r2SCAN run on AgAlGe2O6 (C2/c) finished: maximum phonon frequency = 1035 cm-1, highest Γ-point LO phonon wavenumber = 1035 cm-1, average phonon frequency = 399 cm-1, Debye temperature θD from the average phonon frequency = 766 K, largest phonon band gap = 186 cm-1, ZPE = 74.2 meV/atom
r2SCAN run on D022 Pd3In finished: resistivity ρ at 300 K = 4.4 uOhm cm
r2SCAN run on Sc3As2 (Pnma) finished: maximum phonon frequency = 285 cm-1, average phonon frequency = 185 cm-1, Debye temperature θD from the average phonon frequency = 355 K, largest phonon band gap = 0 cm-1, ZPE = 34.4 meV/atom, constant-volume specific heat capacity at 298 K = 0.408 J/(g K)
HSE06 + spin-orbit coupling run on Ba2Sr2As2O (I4/mmm), holes in the valence band finished: Seebeck coefficient α for a doping density of 1e+18/cm³ at 600 K = 487 uV/K, Seebeck coefficient α for a doping density of 1e+19/cm³ at 600 K = 294 uV/K, Seebeck coefficient α for a doping density of 1e+20/cm³ at 600 K = 134 uV/K, Seebeck coefficient α for a doping density of 1e+21/cm³ at 600 K = 72 uV/K
r2SCAN+rVV10 run on Ba3SiS5 (Pnma) finished: calculated bandgap energy = 3.21 eV
r2SCAN + spin-orbit coupling run on Ba2Sb2O2Se3 (C2/m), holes in the valence band (remark: The undoped crystal's own electrons and holes change the coefficient by 10 μV/K or more up to 10¹⁸ per cm³ at 900 K, and the second set's often at heavier doping and lower temperature too. Those values hang on the gap, and on giving electrons and holes the same relaxation time. r2SCAN usually makes a gap too narrow. HSE06 gives these bands a gap of 1.39 eV) finished: max. power factor/τ (Seebeck magnitude ≥ 100 μV/K, T = 300 K) = 10 ×10¹⁰ W/(m K² s)
HSE06 + spin-orbit coupling run on Sr4Ti5Si4O22 (C2/m), electrons finished: Seebeck coefficient α for a doping density of 1e+18/cm³ at room temperature = -521 uV/K, Seebeck coefficient α for a doping density of 1e+19/cm³ at room temperature = -323 uV/K, Seebeck coefficient α for a doping density of 1e+20/cm³ at room temperature = -128 uV/K, Seebeck coefficient α for a doping density of 1e+21/cm³ at room temperature = -16 uV/K
HSE06 + spin-orbit coupling run on half-Heusler ScNiSb (F-43m) finished: undoped Seebeck coefficient at room temperature = 105 uV/K, undoped Seebeck coefficient at 600 K = 37 uV/K, undoped Seebeck coefficient at 900 K = 20 uV/K
r2SCAN run on Y3MnAlS7 (P63) finished: constant-volume specific heat capacity at 298 K = 0.471 J/(g K)
r2SCAN run on AgSbSO2F6 (P21/c) finished: ε(0) = 5.2
HSE06 + spin-orbit coupling run on Ba4Mg(CN2)4F2 (P21/c), conduction-band electrons finished: Seebeck coefficient α for a doping density of 1e+18/cm³ at room temperature = -595 uV/K, Seebeck coefficient α for a doping density of 1e+19/cm³ at room temperature = -397 uV/K, Seebeck coefficient α for a doping density of 1e+20/cm³ at room temperature = -205 uV/K, Seebeck coefficient α for a doping density of 1e+21/cm³ at room temperature = -61 uV/K
r2SCAN run on LiCaAlN2 (P21/c), at 600 kelvin finished: median free path of the heat carriers = 21 nm, v_median of heat-carrying phonons = 5.4 km/s, median lifetime of heat-carrying phonons = 3.7 ps